Calculated properties

With PBEsol (partly with r2SCAN force constants) + T-matrix and Boltzmann transport, we obtain for Sc on Zn's site in ZnInGaO4 [R3m] (ordered model, charge +1, no free-carrier scattering, averaged over directions) (remark: the same calculation in r2SCAN missed its lab check on dopants that give free carriers; the defect's scattering is probably a little low; the real, disordered material conducts heat much less well) a κph (T = 300 K, n_def = 1 × 10¹⁷ cm⁻³) of 23.2 W/(m·K), a phonon heat conductivity for 1 × 10¹⁸ defects per cubic centimetre at 300 K of 23.2 W/(m·K), a phononic thermal conductivity at 300 K with 1 × 10¹⁹ defects per cubic centimetre of 23.1 W/(m·K), a lattice thermal conductivity (LTC) with 1 × 10^20 defects/cm^3 at T = 300 K of 22.2 W/(m·K) and a lattice thermal conductivity κL (300 K, 1e21 defects/cm³) of 17.8 W/(m·K).

Calculations on gaseous Ru(dmbd)(CO)3⁻ (doublet, rearranged, anion of: tricarbonyl(2,3-dimethylbutadiene)ruthenium) with ωB97X-D3(BJ) yield a zero-point energy correction of 4.544 eV.